First-principles data

## CaAcGaO<sub>4</sub> (space group I4mm), in the unit cell of SrAcGaO<sub>4</sub>
AM05 results
calculated electronic band gap: 3.14 eV

## SiP (space group I4mm), in the unit cell of GeP
DFT-r2SCAN results
phonon resistivity ρ<sub>ph</sub> perpendicular to c at T = 300 K: 7.682 μΩ cm
c-axis resistivity due to electron-phonon scattering at 300 K: 45.16 μΩ cm
λ<sub>ep</sub>: 0.528
electron mean free path λ (300 K): 12.09 nm

## Ta<sub>2</sub>WMoN<sub>4</sub> (space group P3m1)
DFT-PBEsol results
softest optical mode frequency at q = 0 (negative if unstable): 97.31 cm⁻¹

## AcZn<sub>2</sub>VN<sub>4</sub> (space group I-42m), ε_[001] = -1%, uniaxial
MACE-MPA-0+D3(BJ) (machine-learned potential) results
uniaxial stress (tension positive): -1.022 GPa

## NaLa<sub>2</sub>TaO<sub>6</sub> (space group P2<sub>1</sub>/c)
DFT-HSE06 results
calculated electronic band gap: 5.70 eV

## Ca<sub>2</sub>LaTaO<sub>6</sub> (space group R-3), biaxial ε<sub>∥</sub> = +1.6%, (0001) plane
PBE0 results
calculated electronic band gap: 5.82 eV

## ZrGa<sub>2</sub>Si (space group P4/mmm)
DFT-r2SCAN results
remark: doubtful: it relaxed to a cell whose proportions differ from the given one's by over 8%
ρλ figure of merit for basal-plane transport: 8.208 10⁻¹⁶ Ω m²
ρλ along the c-axis: 10.49 10⁻¹⁶ Ω m²

## Hf<sub>2</sub>AlN (space group R-3m)
DFT-PBEsol results
directionally averaged resistivity–mean free path product: 16.17 10⁻¹⁶ Ω m²
ρλ figure of merit for basal-plane transport: 16.50 10⁻¹⁶ Ω m²
ρλ along the c-axis: 15.56 10⁻¹⁶ Ω m²
VRH Poisson's ratio: 0.250
polycrystalline longitudinal sound velocity: 5.158 km s⁻¹
transverse sound velocity v<sub>t</sub> of the polycrystalline aggregate: 2.978 km s⁻¹

## Cu<sub>2</sub>CdGeS<sub>2</sub>Se<sub>2</sub> (space group Fmm2), biaxial ε<sub>∥</sub> = -3.6%, (001) plane
DFT-PBEsol results
remark: without LO-TO splitting
ω<sub>max</sub>(Γ): 346 cm⁻¹

## Zn5In2S8 (space group I-4m2)
r2SCAN+D3(BJ)-ATM results
⟨ε<sub>∞</sub>⟩: 5.566
direction-averaged n(0): 2.359
birefringence n<sub>∥</sub> − n<sub>⊥</sub> relative to the optic axis: 0.005

## La<sub>2</sub>NiZnC (space group P4/mmm)
DFT-PBEsol results
V/N: 20.4 A^3/atom

## Na<sub>3</sub>CrH<sub>6</sub> (space group R-3)
DFT-PBEsol results
largest on-site spin moment: 2.192 Bohr magnetons